Simulation summary

Q: What does r2SCAN ΔSCF on r2SCAN+rVV10 geometries give for a Hf atom (in C13H17HfO; bonded to O and 10 C, and to O of the surface) of the adsorbed product of the step O-H* + Hf(MeCp)2Me(OMe) → O-Hf(MeCp)2(OMe)* + CH4 on hydroxylated monoclinic HfO2(-111) surface (2.3 terminal OH/nm², 2.3 bridging OH/nm²) (adsorption density 0.76 nm⁻²) (remark: its lab check passed, but had no case like this; its calibration, in a metal, may not carry over; the product may have lower forms; less sure for a transition metal in a compound)?
A: The Hf 4f7/2 core ionization energy (relative to the vacuum level of the surface with no adsorbate, calibrated using one experimental peak) is 21.42 eV.